Simulation summary

DFT-HSE06 gives AuCrTe2 in Cm, #8 (remark: not the ground state) a total magnetic moment per atom of 0.00 μ_B/atom. DFT-PBEsol gives Sc2Co3Fe in P63/mmc, #194 a total magnetic moment per atom of 0.67 μ_B/atom. DFT-r2SCAN gives Mn2Ag2AsS6 in C2 (remark: doubtful: the cells may differ in a second way, such as a distortion that only some of them made, so their differences needn't come from the stated change) a total magnetic moment per atom of 0.64 μ_B/atom. DFT-HSE06 predicts that NiGeO3 in R-3, #148 has a total magnetic moment per atom of 0.00 μ_B/atom. PBEsol+SOC predicts that α-Co in P63/mmc, #194 (-1.6% [1-100] uniaxial strain) has a total magnetic moment per atom of 1.54 μ_B/atom. In experiments on unstrained Co (P63/mmc), the saturation moment per atom is 1.72 μB (from saturation magnetisation). r²SCAN+rVV10 gives Y2MnRu2 in Immm, #71 a total magnetic moment per atom of 0.68 μ_B/atom. DFT-PBEsol gives B20 MnSi (under biaxial strain of +0.5% in the (110) plane) a total magnetic moment per atom of 0.46 μ_B/atom. Measurements on unstrained MnSi (P213) find a saturation moment per atom of 0.2 μB (magnetization measurement). DFT-PBEsol gives LuFeSi in I4/mmm, #139 a total magnetic moment per atom of 0.07 μ_B/atom. DFT-r2SCAN predicts that mu-Nb6Fe7 in R-3m, #166 has a total magnetic moment per atom of 1.12 μ_B/atom. BEEF-vdW predicts that Mg2MoO4 in C2/c, #15 has a total magnetic moment per atom of 0.29 μ_B/atom. DFT-PBEsol gives RhCo5Ni4 in P3m1, #156 a total magnetic moment per atom of 1.14 μ_B/atom. BEEF-vdW predicts that Mn4FeRu3Ni4Ga4 in P-43m, #215 has a total magnetic moment per atom of 1.01 μ_B/atom. DFT-HSE06 predicts that Fe6O in P-31m, #162 has a total magnetic moment per atom of 2.59 μ_B/atom. rev-vdW-DF2 gives Ti3VS3Se5 in P3m1 (+3% uniaxial strain along [1-100]) a total magnetic moment per atom of 0.06 μ_B/atom. DFT-PBEsol gives TaNb2Co8Al in R3m, #160 (-0.5% [0001] uniaxial strain) (remark: doubtful) a total magnetic moment per atom of 0.00 μ_B/atom. PBEsol+SOC gives Co3NiCu2 in P4mm, #99 a total magnetic moment per atom of 0.91 μ_B/atom. DFT-PBEsol gives CoIn2GeO6 in R3, #146 a total magnetic moment per atom of 0.30 μ_B/atom. DFT-PBEsol gives HgVF6 in R-3 a total magnetic moment per atom of 0.12 μ_B/atom. DFT-HSE06 gives Pd6Mn5Fe in C2/m, #12 (remark: not the ground state) a total magnetic moment per atom of 2.28 μ_B/atom. r²SCAN+D3(BJ) gives ErSeI in Pmmn, #59 (under biaxial strain of +0.5% in the (001) plane) (remark: not the ground state) a total magnetic moment per atom of 1.00 μ_B/atom. DFT-PBEsol predicts that Rb2NiCl5 in I4mm, #107 has a total magnetic moment per atom of 0.12 μ_B/atom. DFT-r2SCAN gives WCo3 in R-3m, #166 a total magnetic moment per atom of 0.36 μ_B/atom. TPSS predicts that Cr2RhPt in Cmmm, #65 (at the lattice parameters of V2RhPt) has a total magnetic moment per atom of 0.39 μ_B/atom. DFT (LDA) gives SrCuMnGe2 in I-4m2, #119 (uniaxially strained by +3% along [001], zero transverse strain) a total magnetic moment per atom of 0.56 μ_B/atom.